{"formula": "two WSSe layers in AbA AbA stacking, the top one S-W-Se and the bottom one Se-W-S from below", "case": "at +2% biaxial strain, sites lettered from the bottom, anions in capitals", "xc": "HSE06-D3(BJ) on r2SCAN+rVV10 geometries", "remark": "not checked against measurements; sensitive to the layer spacing, which this method didn't relax", "total energy referenced to the AbA BcB-stacked structure [meV per unit cell]": 137.35}
{"formula": "bilayer of H-MoSTe (S-Mo-Te from the bottom) in AbA AbA stacking", "case": "sites lettered from the bottom, anions in capitals", "xc": "r2SCAN+rVV10", "remark": "not checked against measurements; rough, as the gap is nearly or fully closed", "total energy referenced to the AbA BcB-stacked structure [meV per unit cell]": 82.91, "interlayer gap Δz between the interfacial atomic planes [Å]": 3.917, "potential step (top vacuum minus bottom vacuum) [mV]": 2612.7}
{"formula": "a bilayer of MoSSe (S-Mo-Se from the bottom) on MoSSe (Se-Mo-S from the bottom) in AbA AbA stacking", "case": "at +2% biaxial strain, sites lettered from the bottom, anions in capitals", "xc": "optB86b-vdW", "remark": "not checked against measurements; sensitive to the choice of valence shells", "total energy referenced to the AbA BcB-stacked structure [meV per unit cell]": 81.58, "interlayer gap Δz between the interfacial atomic planes [Å]": 3.624}
{"formula": "bilayer of H-MoSeTe (Te-Mo-Se from the bottom) on H-MoSeTe (Se-Mo-Te from the bottom) midway between AbA BcB and AbA CaC stacking", "case": "sites lettered from the bottom, anions in capitals", "xc": "r2SCAN+rVV10", "remark": "not checked against measurements", "total energy referenced to the AbA BcB-stacked structure [meV per unit cell]": 14.48, "interlayer gap Δz between the interfacial atomic planes [Å]": 3.797}